Task: estimate the DFT-LDA result for monoclinic GaHg₂NaSSe₃ (space group Cm, monoclinic).
Answer: hole effective mass (harmonic mean over directions) 0.193 mₑ

Q: What does r2SCAN meta-GGA give for rhombohedral BiFeO₆Tl₂ (space group R3, rhombohedral) (remark: not the ground state)?
A: The bulk modulus is 141 GPa.

Q: What does DFT (PBEsol) give for rhombohedral CaF₆Re (space group R3̄, rhombohedral) (-1.6% axial strain in the [0001] direction)?
A: The magnetic moment per atom is 0.38 μB per atom.

Q: What does DFT (PBEsol) give for cubic CdF₆Rb₂Zn (space group Fm3̄m, cubic)?
A: The formation energy per atom is -2.48 eV atom⁻¹.

Q: What does DFT (PBEsol) give for BaCaRuInO6 (space group F-43m) (remark: not the ground state)?
A: The magnetic moment per atom is 0.30 μB per atom.

Q: What does r2SCAN meta-GGA give for tetragonal Ag₂PdY₃ (space group P4/mmm, tetragonal)?
A: The mean density of states in a window of roughly ±0.2 eV centred on EF is 0.738 states/eV per atom, the Hill-averaged shear modulus GH is 31.82 GPa, the Hill Young's modulus EH is 84.14 GPa, the elastic stiffness c11 is 125.8 GPa, the elastic stiffness c12 is 54.61 GPa and the elastic stiffness c13 is 58.55 GPa.

Q: What does SevenNet-0 (machine-learned potential) give for tetragonal BaCa₂FInO₄ (space group I4/mcm, tetragonal)?
A: The volume is 15.3 Å3/atom.

Task: estimate the DFT (PBEsol) result for tetragonal GaNiSc₂ (space group P4/mmm, tetragonal) (remark: doubtful: differences from other cells or methods may come from unequal k-meshes, smearings or other settings).
Answer: bulk modulus 100 GPa